Task: estimate the r2SCAN result for BaCa2Au4 [Immm].
Answer: crystal density 8.96 g/cm3, E_coh per atom 3.68 eV atom⁻¹ and electronic density of states at the Fermi level N(EF) 0.383 per eV per atom

Q: What does r2SCAN give for BaNiGeN [P4/nmm, #129]?
A: The crystal density is 6.40 g/cm3, the E_coh per atom is 4.38 eV atom⁻¹ and the electronic density of states at the Fermi level N(EF) is 0.56 per eV per atom.